Computed values

With transition-state theory on rev-vdW-DF2//r²SCAN+rVV10, we obtain for the reaction O-TaCl2(OH)2* + H2O → O-TaCl(OH)3* + HCl (co-reactant's ligand exchange; following O-H* + TaCl5 → O-TaCl4* + HCl and then O-TaCl4* + H2O → O-TaCl3(OH)* + HCl and then O-TaCl3(OH)* + H2O → O-TaCl2(OH)2* + HCl; the grafted Ta is bonded to one O and one OH of the surface) on OH-terminated α-cristobalite SiO₂(101) with 4.9 OH nm⁻² as single silanols (A_cell = 1.63 nm²) (remark: r2SCAN+rVV10 missed its lab check on barriers; the products lie above the transition state; the saddle may be that of another motion) a log_10 k(300 °C) for barrier crossing by the adsorbed reactant (k in s⁻¹) of 6.7 and a log_10 k(400 °C) for barrier crossing by the adsorbed reactant (k in s⁻¹) of 7.6.
Calculations on the reaction Si-H* + Ti(C5Me5)(OMe)3 → Si-Ti(C5Me5)(OMe)2* + MeOH (ligand exchange on a hydrogen-ended surface) on H-terminated Si(100)-(2×1) with one H per dimer atom (A_cell = 1.18 nm²) with transition-state theory on HSE06-D3(BJ)//r²SCAN+rVV10 with a ωB97M-V cluster correction (remark: not checked against measurements; the products lie above the transition state; the saddle may be that of another motion) yield a log_10 k(100 °C) for barrier crossing by the adsorbed reactant (k in s⁻¹) of -5.7, a log_10 k(200 °C) for barrier crossing by the adsorbed reactant (k in s⁻¹) of -1.8, a log_10 k(300 °C) for barrier crossing by the adsorbed reactant (k in s⁻¹) of 0.7 and a log_10 k(400 °C) for barrier crossing by the adsorbed reactant (k in s⁻¹) of 2.5.
Calculations on the reaction N-H* + SiHMe3 → N-SiMe3* + H2 (first ligand exchange) on β-Si3N4(0001) with 6.0 NH2 and 6.0 NH per nm² (1.50 nm² cell) with transition-state theory on HSE06-D3(BJ)//r²SCAN+rVV10 (remark: r2SCAN+rVV10 missed its lab check on barriers) yield a log_10 k(300 °C) for barrier crossing by the adsorbed reactant (k in s⁻¹) of -2.9 and a log_10 k(400 °C) for barrier crossing by the adsorbed reactant (k in s⁻¹) of -0.7.
Calculations on the reaction O-H* + ZrCp(NMe2)3 → O-Zr(C5H5)(NMe2)2* + HNMe2 (first ligand exchange) on chlorinated α-Al₂O₃(0001) (5.1 nm⁻² terminal Cl, 5.1 nm⁻² μ-OH) (in-plane supercell area 1.37 nm²) with transition-state theory on r²SCAN+rVV10 (remark: this method missed its lab check on barriers; a higher saddle may lie on the way; a lower path may exist; the saddle covers only a later part of the step) yield a log k (base 10, s⁻¹) relative to an intermediate as the starting state, T = 100 °C of -47.8, a log k (base 10, s⁻¹) relative to an intermediate as the starting state, T = 200 °C of -34.9, a log k (base 10, s⁻¹) relative to an intermediate as the starting state, T = 300 °C of -26.6 and a log k (base 10, s⁻¹) relative to an intermediate as the starting state, T = 400 °C of -20.7.
Calculations on the reaction Al(CH3)3(g) + H* → Al(CH3)2* + CH4(g) (exchange with a surface group; the molecule's C atom bonds to the surface group's H atom, and the rest of the molecule stays on the surface) at a surface N atom on H/InN(0001̄) (H adatoms at 0.75 per surface atom, 1.30 nm² cell) with transition-state theory on HSE06-D3(BJ)//r²SCAN+rVV10 (remark: not checked against measurements) yield a base-10 logarithm of the rate constant (s⁻¹) at 400 °C, with the adsorbed state as the initial state of 2.3, a base-10 logarithm of the rate constant (s⁻¹) at 550 °C, with the adsorbed state as the initial state of 4.5 and a base-10 logarithm of the rate constant (s⁻¹) at 700 °C, with the adsorbed state as the initial state of 5.9.
With transition-state theory on rev-vdW-DF2//r²SCAN+rVV10, we obtain for the reaction Me* → CH2* + H* (ligand's decomposition on a metal; following CH4 → Me* + H) on clean aluminum (111) surface (in-plane supercell area 1.10 nm²) a log10(k/s⁻¹) at 100 °C of -9.9, a log10(k/s⁻¹) at 200 °C of -5.2, a log10(k/s⁻¹) at 300 °C of -2.2 and a log10(k/s⁻¹) at 400 °C of 0.0.
With transition-state theory on r²SCAN+rVV10, we obtain for the reaction O-H* + InMe3 → O-InMe2* + CH4 (first ligand exchange) on hydroxylated ZrO₂(1̄11) (monoclinic) with 2.3 terminal OH, 2.3 bridging OH and 2.3 H₂O per square nanometre (in-plane supercell area 1.33 nm²) (remark: this method missed its lab check on barriers; other bonds change too) a base-10 logarithm of the rate constant (s⁻¹) at 100 °C, with the adsorbed state as the initial state of 6.1, a base-10 logarithm of the rate constant (s⁻¹) at 200 °C, with the adsorbed state as the initial state of 7.6, a base-10 logarithm of the rate constant (s⁻¹) at 300 °C, with the adsorbed state as the initial state of 8.6 and a base-10 logarithm of the rate constant (s⁻¹) at 400 °C, with the adsorbed state as the initial state of 9.3.
With transition-state theory on rev-vdW-DF2//r²SCAN+rVV10, we obtain for the reaction B(C2H5)3(g) + NH2* → NH(B(C2H5)2)* + C2H6(g) (exchange with a surface group; the two bonds swap partners) at a surface Al atom on otherwise bare AlN(101̄0) surface (one N neighbour carrying H, 1.23 nm² slab cell) (remark: not checked against measurements) a log_10 k(1100 °C) for barrier crossing by the adsorbed reactant (k in s⁻¹) of 7.4, a log_10 k(1350 °C) for barrier crossing by the adsorbed reactant (k in s⁻¹) of 8.4 and a log_10 k(1600 °C) for barrier crossing by the adsorbed reactant (k in s⁻¹) of 9.2.
With transition-state theory on HSE06-D3(BJ)//r²SCAN+rVV10, we obtain for the etch step (*Ge)(*Si)Si(OH)2 + H2O(g) + H2O(g) → (*Si)Si(OH)3 + *GeH + H2O(g) (H2O breaking the Si-Ge back bond, with a second H2O as the proton's relay; once the site has reacted with 1 H2O) on Si0.5Ge0.5(100)-(2×1), with one H on each dimer atom (at the Si that starts bonded to O at 1.64, O at 1.65, Si at 2.36 and Ge at 2.40 Å, whose 2.40 Å bond breaks, 1.22 nm² cell) (remark: r2SCAN+rVV10 missed its lab check on barriers; one random arrangement of the alloy) a log10 of the forward rate constant (s⁻¹) at 25 °C, starting from the adsorbed reactant of -10.4, a log10 of the forward rate constant (s⁻¹) at 250 °C, starting from the adsorbed reactant of -1.1 and a log10 of the forward rate constant (s⁻¹) at 600 °C, starting from the adsorbed reactant of 3.9.
Calculations on the reaction H2S(g) → SH* + H* (dissociative adsorption) at neighbouring atoms of two dimers in one row (bare Ge and bare Ge) on clean Ge(001)-(2×1) surface (in-plane supercell area 2.56 nm²) with transition-state theory on HSE06-D3(BJ)//r²SCAN+rVV10 (remark: r2SCAN+rVV10 missed its lab check on barriers) yield a base-10 logarithm of the rate constant (s⁻¹) at 300 °C, with the adsorbed state as the initial state of 9.9, a base-10 logarithm of the rate constant (s⁻¹) at 400 °C, with the adsorbed state as the initial state of 10.2 and a base-10 logarithm of the rate constant (s⁻¹) at 500 °C, with the adsorbed state as the initial state of 10.4.
With transition-state theory on r²SCAN+rVV10, we obtain for the reaction WF6 → WF5* + F* (dissociative adsorption) on bare Cu2O(111) (1.24 nm² cell) (remark: this method missed its lab check on barriers; other bonds change too) a log_10 k(100 °C) for barrier crossing by the adsorbed reactant (k in s⁻¹) of 11.0, a log_10 k(200 °C) for barrier crossing by the adsorbed reactant (k in s⁻¹) of 11.3, a log_10 k(300 °C) for barrier crossing by the adsorbed reactant (k in s⁻¹) of 11.6 and a log_10 k(400 °C) for barrier crossing by the adsorbed reactant (k in s⁻¹) of 11.8.
Calculations on the ligand transfer F* + AlCl(CH3)2 → Cl* + AlF(CH3)2, which hands Cl to the added Al atom (originally bonded to 5 F) on AlF₃/α-AlF₃(011̄2) with one AlF₃ unit added (1.92 nm² slab cell) with transition-state theory on RPBE//r²SCAN+rVV10 (remark: r2SCAN+rVV10 missed its lab check on barriers; a higher saddle may lie on the way; a more strongly bound state lies off this path; the barrier may be largely the molecule's release from another site; the products lie above the transition state) yield a base-10 logarithm of the forward rate constant in s⁻¹ at 150 °C, with the adsorbed state as the initial state of 1.8, a base-10 logarithm of the forward rate constant in s⁻¹ at 250 °C, with the adsorbed state as the initial state of 4.2 and a base-10 logarithm of the forward rate constant in s⁻¹ at 350 °C, with the adsorbed state as the initial state of 5.8.